DFT results

Task: estimate the PBEsol on rescaled r2SCAN geometries result for a free-standing 0.61 nm diameter [001] nanowire of Al3Ti in I4/mmm (D022 structure, 16 atoms per repeat, as Al12Ti4, 300 K, current along the wire) (remark: not checked against measurements; partly reconstructed from the ideal cut).
Answer: ballistic conductance 1.94 G₀, ballistic conductance per unit cross-sectional area 0.516 ×10¹⁵ S/m², conductance per unit cross section relative to bulk in the ballistic limit 1.03, σ/σ$_{bulk}$ (same constant τ) 0.418 and G↑/(G↑ + G↓) in the ballistic limit (↑ = majority spin) 45 %

Task: estimate the PBEsol + non-self-consistent spin-orbit coupling on rescaled r2SCAN geometries result for an unsupported nanowire of diameter 0.65 nm with its axis along [100], made of iridium in #225 (periodic cell of 9 atoms, current parallel to the wire, at 300 K) (remark: not checked against measurements; functionals differ widely on its moments; its moments gain little, and may vanish with more k-points).
Answer: ballistic conductance 4.21 G₀, ballistic conductance per unit cross-sectional area 0.987 ×10¹⁵ S/m², conductance per unit cross section relative to bulk in the ballistic limit 0.507 and σ/σ$_{bulk}$ (same constant τ) 0.146

Task: estimate the r2SCAN meta-GGA result for an unsupported nanowire of diameter 1.65 nm with its axis along [100], made of molybdenum disilicide in #139 (longitudinal transport at 300 K, one 51-atom Mo$_{17}$Si$_{34}$ unit per period) (remark: not checked against measurements; magnetic here, unlike the bulk, perhaps spuriously; functionals differ widely on its moments; its moments gain little, and may vanish with more k-points; another spin state competes; the k-mesh may miscount a channel).
Answer: ballistic conductance 6.74 G₀, ballistic conductance per unit cross-sectional area 0.245 ×10¹⁵ S/m², conductance per unit cross section relative to bulk in the ballistic limit 2.27, σ/σ$_{bulk}$ (same constant τ) 1.11 and G↑/(G↑ + G↓) in the ballistic limit (↑ = majority spin) 48 %

Q: What does GGA-PBEsol give for an unsupported nanowire of diameter 0.61 nm with its axis along [2$\bar{1}$$\bar{1}$0], made of cobalt in #194 (periodic cell of 7 atoms, current parallel to the wire, at 300 K) (remark: not checked against measurements; a lower magnetic state may have been missed)?
A: The ballistic conductance is 7.25 G₀, the ballistic conductance per unit cross-sectional area is 1.91 ×10¹⁵ S/m², the conductance per unit cross section relative to bulk in the ballistic limit is 1.71, the σ/σ$_{bulk}$ (same constant τ) is 1.66 and the G↑/(G↑ + G↓) in the ballistic limit (↑ = majority spin) is 41 %.